Simulation summary

With DFT-HSE06, we obtain for the (100) surface of GaAl2AsSb2 (I-4m2) (4.2 Å film) a VBM depth below vacuum of 5.40 eV.

With DFT-PBEsol, we obtain for the (010) La3O6Sc surface (No. 38) (thickness t = 4.7 Å) (remark: doubtful: the cell's symmetry or starting geometry may have kept it from a lower structure) a VBM depth below vacuum of 3.91 eV.

Calculations on a (11-20)-oriented slab of BaCdOS (thickness t ≈ 8 Å (ordered-cell indices), Sr substitution at the outermost Ba sites) with HISS+SOC yield a VBM depth below vacuum of 6.03 eV.

With BEEF-vdW, we obtain for the (010) FFrO2Se surface (No. 11) (thickness t = 13.2 Å) a VBM depth below vacuum of 6.69 eV.

With DFT-HSE06, we obtain for the (001) LiNaTe surface (No. 62) (thickness t = 8.3 Å) a VBM depth below vacuum of 4.43 eV.

Calculations on a (010) film of CaPb2Te3 (about 10 Å thick, with Ba for the outermost Ca) with WC yield a VBM depth below vacuum of 4.11 eV.

Calculations on the (100) surface of GaAl2N3 (I-4m2) (4.7 Å film) with DFT-HSE06 yield a VBM depth below vacuum of 5.98 eV.

Calculations on an atomically thin sheet of Cl6Cu2Te (No. 148) (2-layer stack) with HSE06+D3 yield a VBM depth below vacuum of 6.83 eV.